First-principles data

[rev-vdW-DF2] BiGe2InTe5 (space group P3m1): volumetric mass density = 6.775 g/cc, mean nearest-neighbour distance = 2.983 Å, a-axis lattice constant = 4.296 Å, c lattice constant = 16.98 Å, ⟨dNN⟩ (Bi site, 6-fold coordination) = 3.177 Å
[PBE+D3(BJ)] ZrPtSe4 (space group C2/m): volumetric mass density = 7.372 g/cc, mean nearest-neighbour distance = 2.583 Å, a-axis lattice constant = 13.19 Å, unit-cell edge length b = 3.723 Å, c lattice constant = 6.061 Å, lattice angle β of the conventional cell = 114.2 deg
[DFT (LDA)] hexagonal Ta2VN3 (space group P-6, hexagonal): volumetric mass density = 12.24 g/cc, mean nearest-neighbour distance = 2.033 Å, a-axis lattice constant = 5.048 Å, c lattice constant = 2.796 Å, ⟨dNN⟩ (V site, 6-fold coordination) = 2.056 Å
[DFT (PBE)] Ni (space group Fm-3m): volumetric mass density = 8.942 g/cc, mean nearest-neighbour distance = 2.489 Å, a-axis lattice constant = 3.520 Å, ⟨dNN⟩ (Ni site, 12-fold coordination) = 2.489 Å [experimental value: density = 8.9 g/cm³ (fcc, 298 K), a = 3.524 Å (fcc, 298 K)]
[DFT (r2SCAN)] monoclinic K2PbGeO4 (space group C2, monoclinic): volumetric mass density = 4.975 g/cc, mean nearest-neighbour distance = 2.074 Å, a-axis lattice constant = 7.997 Å, unit-cell edge length b = 7.306 Å, c lattice constant = 5.960 Å, lattice angle β of the conventional cell = 126.0 deg
[DFT (PBEsol)] hexagonal ScVInC (space group P-6m2, hexagonal): volumetric mass density = 6.152 g/cc, mean nearest-neighbour distance = 2.334 Å, a-axis lattice constant = 3.113 Å, c lattice constant = 14.32 Å, ⟨dNN⟩ (V site, 3-fold coordination) = 2.051 Å
[DFT (PBEsol)] orthorhombic Hf2ZrSnO8 (space group Pmm2, orthorhombic): volumetric mass density = 8.623 g/cc, mean nearest-neighbour distance = 2.051 Å, a-axis lattice constant = 3.568 Å, unit-cell edge length b = 3.574 Å, c lattice constant = 10.49 Å, ⟨dNN⟩ (Sn site, 4-fold coordination) = 2.056 Å
[DFT (LDA)] rhombohedral NaCuTaNbO6 (space group R3, rhombohedral): volumetric mass density = 6.914 g/cc, mean nearest-neighbour distance = 1.965 Å, a-axis lattice constant = 5.245 Å, c lattice constant = 13.80 Å, ⟨dNN⟩ (Cu site, 6-fold coordination) = 2.369 Å
[DFT (PBEsol)] monoclinic ordered Hf0.5Ti0.5TaN2 (space group P2/m, monoclinic): volumetric mass density = 12.82 g/cc, mean nearest-neighbour distance = 2.171 Å, a-axis lattice constant = 5.338 Å, unit-cell edge length b = 3.084 Å, c lattice constant = 5.374 Å, lattice angle β of the conventional cell = 109.4 deg
[DFT (PBE)] wurtzite tin carbide: volumetric mass density = 6.610 g/cc, mean nearest-neighbour distance = 2.199 Å, a-axis lattice constant = 3.591 Å, c lattice constant = 5.880 Å, ⟨dNN⟩ (Sn site, 4-fold coordination) = 2.201 Å
[DFT (PBEsol)] Ag2Cd (space group P63/mmc): volumetric mass density = 9.687 g/cc, mean nearest-neighbour distance = 2.827 Å, a-axis lattice constant = 5.488 Å, c lattice constant = 17.25 Å, average distance from the Ag site to its first coordination shell = 2.838 Å
[DFT (PBEsol)] B1-molybdenum mononitride (space group Fm-3m, cubic): volumetric mass density = 9.234 g/cc, mean nearest-neighbour distance = 2.146 Å, a-axis lattice constant = 4.293 Å, minimum nearest-neighbour distance for Mo = 2.146 Å [experimental value: MoN (B1 (NaCl type), Fm-3m): a = 4.213 Å (film, epitaxial on MgO, X-ray diffraction); MoN (hexagonal): density = 9.18 g/cm³ (theoretical (full) density)]